1. clean TiN (100) facet, reaction [C6H5S]* + Ru(EtCp)2 → EtCp* + [C6H5S]Ru(EtCp) (Ru(EtCp)2 = bis(ethylcyclopentadienyl)ruthenium) at a full inhibitor layer of benzenethiol (bound by PhSH → C6H5S* + ½ H2; 2.8 per nm²), 1.78 nm² cell, gas at 10 Pa: transition-state theory on r2SCAN+rVV10 (remark: not checked against measurements; from a constrained structure, not a true saddle; the constraint may raise the top; the products lie above the transition state; with estimated vibrations) Arrhenius activation energy of the reaction from the adsorbed state (250 °C) 2.65 eV, log10 of the prefactor of the reaction from the adsorbed state in s⁻¹ (250 °C) 13.5, log10 of the rate constant of the reaction from the adsorbed state in s⁻¹ (250 °C) -12.1, log10 of the reaction probability per collision (250 °C) -26.6
2. clean Cu(111) surface, reaction Hf(NMe2)4 → C8H23HfN4* + H* (by C-H scission; Hf(NMe2)4 = tetrakis(dimethylamido)hafnium) at a full inhibitor layer of methanesulfonic acid (bound by MeSO3H → CH3SO3* + ½ H2; 5.4 per nm²), 1.48 nm² cell, gas at 10 Pa: transition-state theory on rev-vdW-DF2//r2SCAN+rVV10 (remark: not checked against measurements; an inhibitor lifts off the surface, over an unknown barrier; an unconfirmed saddle; includes a rearrangement of the surface; the inhibitors move aside, over an unknown barrier; the reference layer relaxed to a lower form; with estimated vibrations) Arrhenius activation energy of the reaction from the adsorbed state (250 °C) 0.90 eV, log10 of the rate constant of the reaction from the adsorbed state in s⁻¹ (250 °C) 1.3, log10 of the reverse rate constant in s⁻¹ (250 °C) -3.4, log10 of the reaction probability per collision (250 °C) -13.7